Compound & Symmetry & Case & Method & Remark & Calculated min. direct gap [eV] & measured \\
\hline
ScInGaN$_{3}$ & P3m1 & - & B3LYP & - & 3.373 & - \\
zincblende gallium phosphide & F$\bar{4}$3m & at 1 GPa & GW (G0W0@PBEsol) & - & 2.844 & GaP (zincblende, F-43m) at ambient pressure: smallest direct gap 2.78 eV (300 K) \\
zincblende SiGe & F$\bar{4}$3m & at 0.5 GPa & PBE0 & - & 3.147 & - \\
GeSiC2 & P-6m2 & +2.25% shear strain between [11-20] and [0001] & PBE+D3 & - & 1.672 & - \\
tetragonal platinum(II) sulfide & - & uniaxial strain ε = +3% along [001] & GW (G0W0@PBE) & - & 0.977 & PtS (tetragonal, B17, P42/mmc): band gap 0.64 eV (polycrystal, thermal gap, p-type) \\
AlB$_{2}$N$_{2}$P & I$\bar{4}$m2 & -3.6% uniaxial deformation along [100], cell otherwise fixed & DFT-LDA & - & 0.621 & - \\
wurtzite zinc sulfide & P6$_{3}$mc & (0001) in-plane biaxial strain of +2.25% & GW (G0W0@PBE) & - & 3.325 & unstrained ZnS (2H, P63mc): band gap 3.91 eV (2 K, gap at Gamma) \\
ScAlN2 & P3m1 & +1.6% biaxial strain in the (0001) plane & DFT (PBEsol) & - & 3.027 & - \\
K$_{2}$Te (potassium telluride) & Fm$\bar{3}$m & at 1.5 GPa & PBE+D4 & - & 2.453 & - \\
BeZnS2 & R3m & +1.5% uniaxial strain along [0001] & HSE06@PBE & - & 4.394 & - \\
ScGaN$_{2}$ & P3m1 & (0001) in-plane biaxial strain of -3% & DFT (PBE) & - & 2.420 & - \\
TiSiC$_{2}$ & P$\bar{4}$m2 & (110) in-plane biaxial strain of -1.6% & HSEsol & doubtful: the step to a band edge, which was taken from another method's bands, may not hold here & 1.546 & - \\
pyrite-type ruthenium diselenide & - & - & DFT (PBEsol) & - & 0.545 & - \\
griceite (lithium fluoride) & - & at 20 GPa & PBE0 & - & 14.32 & LiF (Fm-3m) at ambient pressure: band gap 13.6 eV (direct) \\
InB$_{2}$N$_{2}$P & P3m1 & - & HSE03 & - & 1.046 & - \\
NaInSe$_{2}$ & R$\bar{3}$m & (0001) in-plane biaxial strain of -1.2% & DFT-LDA & - & 1.093 & - \\